DFT results

YPd2Be2 (space group I4/mmm); DFT-r2SCAN; formation energy ΔE$_{cp}$ relative to the most competing phases 60 meV/atom; density of states at the Fermi level 0.46 per eV per atom
Cs$_{2}$AuF (space group Pmmm, No. 47); r2SCAN+rVV10; formation energy ΔE$_{cp}$ relative to the most competing phases 33 meV/atom
Ac$_{2}$Hg$_{2}$InGa$_{5}$ (space group P$\bar{4}$m2, No. 115); DFT-r2SCAN; formation energy ΔE$_{cp}$ relative to the most competing phases 10 meV/atom; crystal binding energy relative to isolated atoms 2.96 eV per atom
Li$_{8}$BaAu (space group Amm2, No. 38); r2SCAN+rVV10; formation energy ΔE$_{cp}$ relative to the most competing phases 28 meV/atom; density of states at the Fermi level 0.48 per eV per atom
K$_{11}$Na$_{10}$Cl$_{21}$ (space group Imm2, No. 44); r2SCAN+rVV10; formation energy ΔE$_{cp}$ relative to the most competing phases 40 meV/atom
ThPtGe (space group P6$_{3}$mc, No. 186); DFT-r2SCAN; formation energy ΔE$_{cp}$ relative to the most competing phases -86 meV/atom; density of states at the Fermi level 0.22 per eV per atom
Na4In2H (space group Cmmm); r2SCAN+rVV10; formation energy ΔE$_{cp}$ relative to the most competing phases 48 meV/atom; density of states at the Fermi level 0.34 per eV per atom
SrAcTl2 (space group Amm2); DFT-r2SCAN; formation energy ΔE$_{cp}$ relative to the most competing phases 14 meV/atom
LiBC$_{2}$ (space group Cmcm, No. 63); DFT-r2SCAN; formation energy ΔE$_{cp}$ relative to the most competing phases 55 meV/atom; crystal binding energy relative to isolated atoms 6.03 eV per atom
Rb$_{3}$Ag$_{3}$As$_{2}$ (space group R$\bar{3}$m, No. 166); r2SCAN+rVV10; formation energy ΔE$_{cp}$ relative to the most competing phases -40 meV/atom
Zn2Se7 (space group C2); r2SCAN+rVV10; formation energy ΔE$_{cp}$ relative to the most competing phases 74 meV/atom
MgTi3N4 (space group Pm-3m); DFT-r2SCAN; formation energy ΔE$_{cp}$ relative to the most competing phases 7 meV/atom; density of states at the Fermi level 0.24 per eV per atom